GaN (space group P63mc) (WZ, (11-22)[-1-123] shear loading, other σij = 0) was studied in r²SCAN, where its length of the most stretched Ga–N bond at 17.5% shear strain equals 2.010 Å, its length of the most stretched Ga–N bond at 21% shear strain equals 2.022 Å, its length of the most stretched Ga–N bond at 24.5% shear strain equals 2.034 Å, its length of the most stretched Ga–N bond at 28% shear strain equals 2.044 Å, its length of the most stretched Ga–N bond at 29.8% shear strain equals 2.049 Å and its length of the most stretched Ga–N bond at 31.5% shear strain equals 2.052 Å.